DFT results

We ran RPBE//rev-vdW-DF2 on the reaction CH3CH2I* → CH2CH2I* + H* on Ir(111) precovered with 1.9 hfac per nm² (1.61 nm² cell, hfac: hexafluoroacetylacetonate) (remark: not checked against measurements) and found that its ΔE_r (each adsorbed species calculated separately) is 0.09 eV. We ran HSE06 + one-dimensional multiphonon theory on Mo on Sn's site in rutile SnO2 in P42/mnm (net spin 0 μB at charge +2 and 1 μB at charge +1) (remark: other routes probably dominate; depends on where the coupling is taken; such values missed their lab check badly, and real capture can be far faster) and found that its direct multiphonon hole capture cross-section at room temperature, charge state +1 is 4.5e-21 cm², its direct multiphonon hole capture cross-section at 150 K, charge state +1 is 4e-22 cm², its direct multiphonon hole capture cross-section at 450 K, charge state +1 is 1.4e-20 cm², its nonradiative hole capture coefficient at room temperature, direct multiphonon emission, for a centre initially in charge state +1 is 4.4e-14 cm³/s and its E_a of the hole-capture cross-section σ_p(T) around 300 K (initial charge state q = +1) is 0.08 eV.